{"formula": "Cs2S3O10", "sg": "C2/c", "xc": "r2SCAN+rVV10", "cell volume per atom [Å3/atom]": 17.3}
{"formula": "LaGaN2", "sg": "P4/nmm, no. 129", "xc": "DFT (r2SCAN)", "cell volume per atom [Å3/atom]": 13.8}
{"formula": "TaRh4In3", "sg": "Pmmn, no. 59", "xc": "DFT-PBEsol", "cell volume per atom [Å3/atom]": 16.1}
{"formula": "CaMgSnTe3", "sg": "P3m1, no. 156", "xc": "r2SCAN+rVV10", "cell volume per atom [Å3/atom]": 30.2}